Calculated properties

otherwise H-covered Si(110), band of the bend of SiH bonded to three Si (4 modes per cell) beside the reacting site before the step Ge2H6(g) → GeH3* + GeH3* (at two bonded surface atoms (bare Si and bare Ge)), 1.3 nm² cell by PBEsol → intensity-weighted average harmonic wavenumber 589 cm⁻¹
zinc-blende GaP in F-43m, N on P's site next to a vacancy of P, charge -1, C1 symmetry, local vibrational mode: the 2nd highest of 3 by r2SCAN → harmonic vibrational frequency 487 cm⁻¹, harmonic frequency calculated in the 64-atom host supercell with one k-point 495 cm⁻¹, harmonic vibrational frequency with the defect's ¹⁴N replaced by ¹⁵N 472 cm⁻¹
clean Ir(111) surface, band of the skeletal bend at CH bonded to two C and Ir (mixed with the skeletal bend at Ir bonded to two C and 9 Ir; bend of CH bonded to two C and Ir; the highest in wavenumber of 3 such; 2 modes per cell) at the reacting site before the step C5H5* + H* → CpH (earlier: CpH dissociates at a bond to H), simulation cell of 1.0 nm² by PBEsol (remark: such values missed their lab check in r2SCAN+rVV10) → intensity-weighted average harmonic wavenumber 747 cm⁻¹
hydroxylated (101) face of α-cristobalite SiO$_{2}$ with 4.9 OH nm⁻² present as single silanols, band of the C-H stretch of CH3 bonded to N (the lower in wavenumber of 2 such; 4 modes per cell) at the reacting site after the step O-SiMe3* + Sn(NMe2)4 → O-Sn(NMe2)3* + SiMe3(NMe2) (earlier: SiMe3(NMe2) binds at O-H and loses NMe2 as HNMe2), simulation cell of 1.6 nm² by PBEsol (remark: such values missed their lab check in r2SCAN+rVV10; the product may have lower forms) → intensity-weighted average harmonic wavenumber 2881 cm⁻¹
hydroxylated monoclinic HfO$_{2}$(001) slab carrying 7.6 bridging OH groups per square nanometer, band of the bend of OH bonded to two Hf (the highest in wavenumber of 4 such; 3 modes per cell) at the reacting site before the step O-H* + (O)2HfCl2* → (O)3HfCl* + HCl (earlier: HfCl4 binds at O-H and loses Cl as HCl, then the grafted group loses Cl as HCl to another O-H; one surface proton had also moved), simulation cell of 1.1 nm² by r²SCAN+rVV10 (remark: such values missed their lab check in r2SCAN+rVV10) → intensity-weighted average harmonic wavenumber 1144 cm⁻¹, harmonic wavenumber with deuterium substituted for hydrogen 828 cm⁻¹
hexagonal La2O3 in P-3m1, Sr on La's site next to interstitial H, charge 0, C1 symmetry, local vibrational mode: the 3rd highest of 3, a bend or wag of H across its bond to O by r2SCAN (remark: may lie within the host's longitudinal optical band) → harmonic vibrational frequency 578 cm⁻¹
ordered Hf$_{0.5}$Zr$_{0.5}$O$_{2}$ in Pc, Hf-site Si neighboring a vacant Hf site, polar orthorhombic phase, Hf and Zr in alternate (001) planes, charge -4, C1 symmetry, local vibrational mode: the 3rd highest of 3, mainly a stretch of O-Si by HSE06 at r²SCAN's lattice (remark: its lab check passed, but had no case like this; may lie within the host's longitudinal optical band) → harmonic vibrational frequency 844 cm⁻¹
pristine AlN(10$\bar{1}$0), band of the antisymmetric Al-N stretch of N bonded to three Al and Si (mixed with the Si-C stretch of CH3 bonded to Al and Si; the lower in wavenumber of 2 such; one mode per cell) at the reacting site after the step SiMe3(NMe2) → SiMe3* + NMe2*, simulation cell of 0.9 nm² by r²SCAN+rVV10 (remark: the product may have lower forms) → harmonic frequency 610 cm⁻¹
clean Au(111) surface, band of the rock of CH3 bonded to N (the 3rd highest in wavenumber of 4 such; one mode per cell) at the reacting site after the step SiMe3(NMe2) → SiMe3* + NMe2*, simulation cell of 1.2 nm² by rev-vdW-DF2 (remark: such values missed their lab check in r2SCAN+rVV10; the real surface's full reconstruction is left out; the product may have lower forms) → harmonic frequency 1053 cm⁻¹
4H-SiC in P6$_{3}$mc, Si-site Al neighboring an interstitial O atom, 4H polytype, charge 0, Cs symmetry, local vibrational mode: the highest of 2, mainly a stretch of C-O by RPBE at r²SCAN's lattice → harmonic vibrational frequency 1212 cm⁻¹
clean β-Si$_{3}$N$_{4}$(0001) surface, gain peak (mostly the rock of CH3 bonded to C) in the infrared difference spectrum (after less before, reacting groups only, field normal to the surface, 20 cm-1 line width) of the step Hf(NEtMe)4 → Hf(NEtMe)3* + NEtMe*, simulation cell of 1.5 nm² by r²SCAN+rVV10 (remark: such values missed their lab check in r2SCAN+rVV10; the product may have lower forms) → harmonic frequency 1219 cm⁻¹
amorphous InGaZnO$_{4}$ with a surface OH density of 6.9 nm⁻², gain peak (mostly the antisymmetric deformation of CH3 bonded to Si) in the infrared difference spectrum (after less before, reacting groups only, field normal to the surface, 20 cm-1 line width) of the step O-H* + SiMe3(NMe2) → O-SiMe3* + HNMe2, simulation cell of 1.2 nm² by r²SCAN+rVV10 (remark: such values missed their lab check in r2SCAN+rVV10; one small patch, and a learned potential made the glass; the product may have lower forms) → harmonic frequency 1448 cm⁻¹